Q: What does r²SCAN give for a single C atom inserted into amorphous Ta50Si20N30 (one supercell, lowest-energy site, neighbors Ta 2.16, Ta 2.19, Ta 2.21, Ta 2.21, Ta 2.26, Ta 2.76 Å) (remark: a most stable site has a host atom moved to another place, and a lower one may have been missed; a learned potential made the glass)?
A: The lowest of the three C vibrational frequencies with host atoms fixed is 396 cm-1, the frozen-host C vibrational frequency ν_2 (second of three in ascending order) is 608 cm-1 and the highest of the three normal-mode frequencies of carbon in a rigid host is 658 cm-1.